antipolar orthorhombic (Pbca) Hf0.5Zr0.5O2 doped with 6.25 cat.% Ag, charge-compensated by oxygen vacancies on 4.69% of the O sites, fully relaxed Hf15Zr15Ag2O61 supercell, one special quasi-random structure / r²SCAN+rVV10 / effective coordination number of O 3.3 / average first-shell bond length of O 2.130 angstrom
monoclinic ZrO2 [P2_1/c, no. 14], O_{i}-Nb_{Zr} complex, charge -2, spin 1/2, about C1 symmetry, nucleus: Zr with 7 O at 2.05 to 2.38 Å, 3.42 Å from the atom with the most spin / PBEsol on HSE06 geometries (remark: hardly checked against measurements for such a metal; the isotropic part lacks core polarization) / anisotropic component (A∥ − A_iso)/2 of the ⁹¹Zr hyperfine tensor 0.45 MHz